DFT results

Task: estimate the LAK with a full core hole on r²SCAN geometries result for an O atom (neighbours Ga at 1.86 Å (which has 3 O), Zn at 1.93 Å (4 O), In at 2.15 Å (5 O); 2.1 Å from the defect) at an O vacancy (charge 0; the missing O was bonded to 3 Ga; nearest metals Ga at 1.7 Å, Ga at 1.9 Å, Ga at 2.4 Å, Ga at 2.8 Å and Zn at 3.3 Å) in melt-quenched amorphous InGaZnO₄ (quench rate 3 K/ps) (1 eV broadening applied, energy calibrant: measured ZnO peak) (remark: not checked against measurements; a learned potential made the glass).
Answer: peak cross-section of the O K-edge absorption (1st of 3 peaks) 0.71 Mb, peak cross-section of the O K-edge absorption (2nd of 3 peaks) 0.80 Mb and peak cross-section of the O K-edge absorption (3rd of 3 peaks) 0.36 Mb

Q: What does LAK with a full core hole on r²SCAN geometries give for an O atom (neighbours Ga at 1.87 Å (which has 5 O), In at 2.13 Å (5 O), In at 2.16 Å (6 O), In at 2.51 Å (6 O)) in amorphous InGaZnO_x (In/Ga/Zn molar ratio 3/1/1) (no defects, quench #2, broadening = 1 eV, energy calibrated to expt. ZnO peak) (remark: not checked against measurements; a learned potential made the glass)?
A: The peak cross-section of the O K-edge absorption (1st of 3 peaks) is 1.06 Mb, the peak cross-section of the O K-edge absorption (2nd of 3 peaks) is 0.68 Mb and the peak cross-section of the O K-edge absorption (3rd of 3 peaks) is 0.36 Mb.

Q: What does r²SCAN with a full core hole give for an O atom (neighbours In at 2.12 Å (which has 5 O), In at 2.16 Å (6 O), In at 2.21 Å (6 O), In at 2.25 Å (7 O)) in amorphous In-Ga-Zn oxide (In:Ga:Zn = 2:1:2) (defect-free, quenched sample 1, 1 eV broadening, energy scale calibrated to ZnO's measured peak) (remark: not checked against measurements; a learned potential made the glass)?
A: The peak cross-section of the O K-edge absorption (1st of 3 peaks) is 1.33 Mb, the peak cross-section of the O K-edge absorption (2nd of 3 peaks) is 0.71 Mb and the peak cross-section of the O K-edge absorption (3rd of 3 peaks) is 0.44 Mb.

Task: estimate the r²SCAN with half a core hole result for an O atom (neighbours Zn at 1.92 Å (which has 5 O), Zn at 1.98 Å (5 O), Zn at 2.01 Å (4 O), In at 2.19 Å (5 O)) in amorphous InGaZnO_x (In/Ga/Zn molar ratio 1/1/2) (no defects, quench #3, broadening = 1 eV, energy calibrated to expt. ZnO peak) (remark: not checked against measurements; a learned potential made the glass).
Answer: peak cross-section of the O K-edge absorption (1st of 4 peaks) 0.91 Mb, peak cross-section of the O K-edge absorption (2nd of 4 peaks) 0.88 Mb, peak cross-section of the O K-edge absorption (3rd of 4 peaks) 1.14 Mb and peak cross-section of the O K-edge absorption (4th of 4 peaks) 0.91 Mb

Q: What does r²SCAN with half a core hole give for an O atom (neighbours Zn at 1.91 Å (which has 3 O), Zn at 2.06 Å (5 O), Zn at 2.13 Å (5 O), In at 2.16 Å (5 O)) in non-crystalline In-Zn oxide of metal composition In:Zn = 1:3 (no defects, quench #4, broadening = 1 eV, energy calibrated to expt. ZnO peak) (remark: not checked against measurements; a learned potential made the glass)?
A: The peak cross-section of the O K-edge absorption (1st of 3 peaks) is 0.95 Mb, the peak cross-section of the O K-edge absorption (2nd of 3 peaks) is 0.96 Mb and the peak cross-section of the O K-edge absorption (3rd of 3 peaks) is 1.01 Mb.

Q: What does r²SCAN with half a core hole give for an O atom (neighbours In at 2.07 Å (which has 6 O), In at 2.23 Å (6 O), In at 2.34 Å (6 O), In at 2.60 Å (6 O)) in amorphous In-Ga oxide (In:Ga = 3:1) (defect-free, quenched sample 2, 1 eV broadening, energy scale calibrated to ZnO's measured peak) (remark: not checked against measurements; a learned potential made the glass)?
A: The peak cross-section of the O K-edge absorption (1st of 2 peaks) is 1.14 Mb and the peak cross-section of the O K-edge absorption (2nd of 2 peaks) is 1.00 Mb.

Q: What does r²SCAN with a full core hole give for an O atom (neighbours Ga at 1.93 Å (which has 4 O), Zn at 1.96 Å (3 O), Zn at 1.97 Å (4 O), In at 2.25 Å (6 O); 2.26 Å from the defect) at an O vacancy (charge 0; the missing O was bonded to 2 In, 1 Ga and 1 Zn; nearest metals Zn at 1.8 Å, In at 1.8 Å, Ga at 2.3 Å, In at 2.6 Å and Zn at 3.3 Å) in amorphous InGaZnO_x (In/Ga/Zn molar ratio 1/3/6) (1 eV broadening applied, energy calibrant: measured ZnO peak) (remark: not checked against measurements; a learned potential made the glass; it may ionize in a larger cell)?
A: The peak cross-section of the O K-edge absorption (1st of 4 peaks) is 0.91 Mb, the peak cross-section of the O K-edge absorption (2nd of 4 peaks) is 0.90 Mb, the peak cross-section of the O K-edge absorption (3rd of 4 peaks) is 0.55 Mb and the peak cross-section of the O K-edge absorption (4th of 4 peaks) is 0.36 Mb.

Task: estimate the r²SCAN with half a core hole result for an O atom (neighbours Zn at 1.91 Å (which has 4 O), Zn at 1.93 Å (4 O), Zn at 2.02 Å (3 O), Zn at 2.14 Å (3 O); 2.83 Å from the defect) at an O vacancy (charge 0; the missing O was bonded to 4 Zn; nearest metals Zn at 1.7 Å, Zn at 1.9 Å, Zn at 1.9 Å, Zn at 3.0 Å and In at 3.4 Å) in amorphous InGaZnO_x (In/Ga/Zn molar ratio 1/1/4) (1 eV broadening applied, energy calibrant: measured ZnO peak) (remark: not checked against measurements; a learned potential made the glass).
Answer: peak cross-section of the O K-edge absorption (1st of 2 peaks) 1.28 Mb and peak cross-section of the O K-edge absorption (2nd of 2 peaks) 0.58 Mb

Task: estimate the r²SCAN with a full core hole result for an O atom (neighbours Ga at 1.97 Å (which has 5 O), Zn at 2.06 Å (5 O), In at 2.11 Å (5 O), In at 2.24 Å (6 O); 2.59 Å from the defect) at an O vacancy (charge 0; the missing O was bonded to 3 In and 1 Zn; nearest metals In at 1.5 Å, Zn at 1.8 Å, In at 2.3 Å, In at 2.9 Å and Zn at 3.3 Å) in amorphous In-Ga-Zn oxide (In:Ga:Zn = 5:1:6) (1 eV broadening, energy scale calibrated to ZnO's measured peak) (remark: not checked against measurements; a learned potential made the glass).
Answer: peak cross-section of the O K-edge absorption (1st of 2 peaks) 1.08 Mb and peak cross-section of the O K-edge absorption (2nd of 2 peaks) 0.45 Mb

Q: What does r²SCAN with a full core hole give for an O atom (neighbours Ga at 1.90 Å (which has 4 O), Ga at 1.93 Å (5 O), Ga at 1.93 Å (4 O)) in am-Ga₂O₃ (no defects, quench #2, broadening = 1 eV, energy calibrated to expt. ZnO peak) (remark: not checked against measurements; a learned potential made the glass)?
A: The peak cross-section of the O K-edge absorption (1st of 4 peaks) is 1.43 Mb, the peak cross-section of the O K-edge absorption (2nd of 4 peaks) is 1.12 Mb, the peak cross-section of the O K-edge absorption (3rd of 4 peaks) is 0.79 Mb and the peak cross-section of the O K-edge absorption (4th of 4 peaks) is 0.40 Mb.

Task: estimate the LAK with a full core hole on r²SCAN geometries result for an O atom (neighbours Ga at 1.81 Å (which has 4 O), Zn at 1.93 Å (4 O), In at 2.09 Å (5 O)) in amorphous InGaZnO_x (In/Ga/Zn molar ratio 1/3/2) (no defects, quench #4, broadening = 1 eV, energy calibrated to expt. ZnO peak) (remark: not checked against measurements; a learned potential made the glass).
Answer: peak cross-section of the O K-edge absorption (1st of 3 peaks) 0.99 Mb, peak cross-section of the O K-edge absorption (2nd of 3 peaks) 0.49 Mb and peak cross-section of the O K-edge absorption (3rd of 3 peaks) 0.45 Mb

Q: What does r²SCAN with half a core hole give for an O atom (of a hydroxyl; neighbours Zn at 2.02 Å (which has 4 O), In at 2.29 Å (6 O), Zn at 2.32 Å (5 O); H at 0.970 Å; 0.97 Å from the defect) at interstitial H (charge +1; as a hydroxyl; nearest metals Zn at 2.3 Å, Zn at 2.6 Å, Zn at 2.7 Å, In at 2.8 Å and In at 2.8 Å) in amorphous InGaZnO_x (In/Ga/Zn molar ratio 4/2/3) (1 eV broadening applied, energy calibrant: measured ZnO peak) (remark: not checked against measurements; a learned potential made the glass)?
A: The peak cross-section of the O K-edge absorption (1st of 3 peaks) is 1.33 Mb, the peak cross-section of the O K-edge absorption (2nd of 3 peaks) is 0.99 Mb and the peak cross-section of the O K-edge absorption (3rd of 3 peaks) is 0.59 Mb.

Q: What does r²SCAN with a full core hole give for an O atom (neighbours Zn at 1.91 Å (which has 4 O), Zn at 2.00 Å (4 O), Zn at 2.03 Å (5 O), In at 2.12 Å (5 O)) in amorphous In-Ga-Zn oxide (In:Ga:Zn = 5:1:3) (defect-free, quenched sample 1, 1 eV broadening, energy scale calibrated to ZnO's measured peak) (remark: not checked against measurements; a learned potential made the glass)?
A: The peak cross-section of the O K-edge absorption (1st of 2 peaks) is 1.03 Mb and the peak cross-section of the O K-edge absorption (2nd of 2 peaks) is 0.50 Mb.

Task: estimate the r²SCAN with a full core hole result for an O atom (neighbours Ga at 1.87 Å (which has 4 O), In at 2.11 Å (5 O), In at 2.22 Å (6 O), In at 2.58 Å (4 O); 2.07 Å from the defect) at an O vacancy (charge 0; the missing O was bonded to 3 In and 1 Ga; nearest metals In at 1.3 Å, Ga at 2.0 Å, In at 2.4 Å, In at 2.5 Å and Zn at 3.1 Å) in amorphous InGaZnO_x (In/Ga/Zn molar ratio 1/2/1) (1 eV broadening applied, energy calibrant: measured ZnO peak) (remark: not checked against measurements; a learned potential made the glass).
Answer: peak cross-section of the O K-edge absorption (1st of 3 peaks) 1.26 Mb, peak cross-section of the O K-edge absorption (2nd of 3 peaks) 0.63 Mb and peak cross-section of the O K-edge absorption (3rd of 3 peaks) 0.78 Mb

Task: estimate the r²SCAN with a full core hole result for an O atom (neighbours In at 2.08 Å (which has 5 O), In at 2.13 Å (6 O), In at 2.16 Å (5 O); 2.86 Å from the defect) at an O vacancy (charge 0; the missing O was bonded to 2 In and 2 Zn; nearest metals Zn at 1.6 Å, Zn at 1.9 Å, In at 2.1 Å, In at 2.5 Å and Ga at 3.4 Å) in amorphous InGaZnO_x (In/Ga/Zn molar ratio 2/1/1) (1 eV broadening applied, energy calibrant: measured ZnO peak) (remark: not checked against measurements; a learned potential made the glass).
Answer: peak cross-section of the O K-edge absorption (1st of 3 peaks) 1.18 Mb, peak cross-section of the O K-edge absorption (2nd of 3 peaks) 0.63 Mb and peak cross-section of the O K-edge absorption (3rd of 3 peaks) 0.52 Mb